First-principles data

Q: What does GGA-PBEsol give for the (100) surface of NbSiAs in P4/nmm (5.2 Å film)?
A: The work function is 4.59 eV.

Q: What does LDA give for the (10-10) surface of SiC in P63/mmc (5.0 Å film)?
A: The work function is 5.96 eV.
When SiC (phase not stated) is measured, the work function is 3.5 eV (apparent (Richardson) work function, thermionic emission).

Task: estimate the GGA-PBE result for the (112̄0) AuYGe surface in No. 186 (4.5 Å slab).
Answer: work function 4.06 eV

Task: estimate the GGA-PBEsol result for the (110) TaTiGe₂Si₂ surface in No. 22 (4.2 Å slab).
Answer: work function 4.52 eV